{"compound": "bare ruthenium(0001)", "system": "reaction Mo(NtBu)2(NMe2)2 → C12H29MoN4* + H* (by C-H scission; Mo(NtBu)2(NMe2)2 = bis(tert-butylimido)bis(dimethylamido)molybdenum), supercell area of 1.57 nm²", "method": "RPBE//r2SCAN+rVV10", "remark": "not checked against measurements", "reaction energy before product desorption, relative to the separated reactants, with the surface annealed [eV]": 0.18}
{"compound": "step acac → CH3C(O)CHC(CH2)O + H with all species adsorbed on molybdenum (111)", "system": "acac: acetylacetonate", "method": "rev-vdW-DF2", "remark": "not checked against measurements", "energy of reaction with all species adsorbed separately [eV]": -0.37}
{"compound": "α-cristobalite SiO2(101) with 4.9 single Si-OH groups per nm²", "system": "reaction O-Hf(NEt2)3* + H2O + H2O → O-Hf(NEt2)2(OH)* + HNEt2 + H2O (co-reactant's ligand exchange; following O-H* + Hf(NEt2)4 → O-Hf(NEt2)3* + HNEt2; the grafted Hf is bonded to one O and one OH of the surface), surface supercell of 1.63 nm²", "method": "RPBE//r2SCAN+rVV10", "remark": "not checked against measurements; other bonds change too", "reaction energy after desorption of the gaseous product, relative to the separated reactants [eV]": -1.88, "E_rxn with the gaseous product still adsorbed, relative to the separated reactants [eV]": -1.33, "ΔE_des for release of both gas-phase products [eV]": -0.55}
{"compound": "the reaction SiBr3I* → SiBr2I* + Br* on Si-terminated C54-TiSi2(111)", "method": "RPBE//rev-vdW-DF2", "remark": "not checked against measurements", "energy of reaction with all species adsorbed separately [eV]": -0.78}